First-principles data

## Sc2Ti2O7 (C2/m, #12)
PBEsol results
bulk modulus B: 142 GPa

## Li4Ca3Si2N6 (C2/m)
r2SCAN results
bulk modulus B: 107 GPa

## AlCrW2O8 (P2/c, #13)
r2SCAN+U results
bulk modulus B: 231 GPa

## Y10Sn3Te3 (P-62m, #189)
r2SCAN+rVV10 results
bulk modulus B: 67 GPa

## PtAg (P-6m2)
r2SCAN+rVV10 results
bulk modulus B: 193 GPa

## BaMn2As2 (P-3m1, #164)
r2SCAN results
bulk modulus B: 53 GPa

## HgGa2Se3 (Pmma, #51)
r2SCAN results
bulk modulus B: 46 GPa

## Y2GeS (R-3m, #166)
r2SCAN results
bulk modulus B: 75 GPa

## Hf2InN (P63/mmc, #194)
r2SCAN results
bulk modulus B: 156 GPa

## Na2Zr(OH)6 (R-3, #148)
r2SCAN+rVV10 results
bulk modulus B: 37 GPa

## thortveitite-type Mg2As2O7
r2SCAN results
bulk modulus B: 116 GPa

## SrYCuS3 (Pnma, #62)
r2SCAN+rVV10 results
bulk modulus B: 62 GPa

## K2W2O7 (P21/c)
r2SCAN results
bulk modulus B: 60 GPa

## Fe2Ga3Ge (Fd-3m, #227)
r2SCAN results
bulk modulus B: 91 GPa

## Mg3ZnGa3 (C2/m)
PBEsol results
bulk modulus B: 56 GPa

## YCrO4F (P21/c, #14)
r2SCAN+U results
bulk modulus B: 91 GPa

## Ba3NbAs3O (Pnma, #62)
r2SCAN+rVV10 results
bulk modulus B: 42 GPa

## Hf3Zr5N8 (P-6m2, #187)
r2SCAN results
bulk modulus B: 267 GPa

## Nb8RhSi2Sb4 (I-42m, #121)
r2SCAN results
bulk modulus B: 168 GPa

## LiGe3SbTe5 (Cm, #8)
r2SCAN results
bulk modulus B: 29 GPa

## In2Te5 (C2/m, #12)
r2SCAN+rVV10 results
bulk modulus B: 20 GPa

## Ca3Ga2Ge3O12 (Ia-3d, #230)
r2SCAN results
bulk modulus B: 148 GPa
experimental value: bulk modulus = 165 GPa (garnet, single crystal, from measured elastic constants, Brillouin scattering)

## C14 TiZn2 (P63/mmc, #194)
r2SCAN results
bulk modulus B: 118 GPa

## Sc2AgHg (Fm-3m, #225)
r2SCAN+rVV10 results
bulk modulus B: 93 GPa

## Ag2CdSnSeS3 (Pc, #7)
r2SCAN+rVV10 results
bulk modulus B: 56 GPa

## NaPd2Te3 (R-3m, #166)
r2SCAN results
bulk modulus B: 28 GPa

## MgMnGe (P4/nmm, #129)
r2SCAN results
bulk modulus B: 67 GPa

## SrIn2Se4 (Fddd, #70)
r2SCAN+rVV10 results
bulk modulus B: 36 GPa

## rutile-type ZnF2
r2SCAN results
bulk modulus B: 117 GPa
experimental value: bulk modulus = 109.57 GPa (rutile, 298 K, isothermal, Hill average of single-crystal constants, ultrasonic pulse)

## Rb2Cd(CO3)2 (R-3m, #166)
r2SCAN results
bulk modulus B: 52 GPa

## TiRhSi (Pnma)
r2SCAN results
bulk modulus B: 202 GPa

## Ca4Pd5PtP6 (Immm, #71)
r2SCAN results
bulk modulus B: 111 GPa